* β-B₄CuO₇, Al dopant on a B site (site 2 of 2), 1 out of 16: DFT (r2SCAN) net spin moment of the cell 4 μB, largest spin moment on one atom 0.735 μB
* Ta2CuAl5 in P4/mmm: WC density of states within about 0.4 eV of the Fermi level 0.536 states/eV per atom